Computed values

With r²SCAN, we obtain for a (10-13)-oriented surface of Pd4Pt5Sc5Sn4Zn [#156] a surface energy per unit area of 1.4 J m-2.